r2SCAN run on ScSbSeTe2 (Imm2, No. 44) finished: mass per unit volume = 5.738 g/cm3, nearest-neighbor distance averaged over all atoms = 2.887 Å, unit-cell parameter a = 3.905 Å, b = 5.819 Å, length of lattice vector c = 25.51 Å, mean bond length between the Sc site and its 6 nearest neighbours = 2.882 Å
PBE run on Li6BiAs (P4/mmm, No. 123) finished: mass per unit volume = 4.054 g/cm3, nearest-neighbor distance averaged over all atoms = 2.756 Å, unit-cell parameter a = 4.542 Å, length of lattice vector c = 6.464 Å, average Li-site bond length (first coordination sphere) = 2.954 Å
PBEsol run on SiO2 (P6222, No. 180), at a pressure of 9 GPa finished: mass per unit volume = 2.555 g/cm3, nearest-neighbor distance averaged over all atoms = 1.596 Å, minimum nearest-neighbour distance for Si = 1.596 Å; vs lab value: SiO2 (β-quartz, P6222) at ambient pressure: density = 2.53 g/cm³
PBE run on Sc2GaAl (Cmmm) finished: mass per unit volume = 4.034 g/cm3, nearest-neighbor distance averaged over all atoms = 2.948 Å, unit-cell parameter a = 6.308 Å, b = 7.699 Å, length of lattice vector c = 3.163 Å, mean bond length between the Sc site and its 12 nearest neighbours = 3.019 Å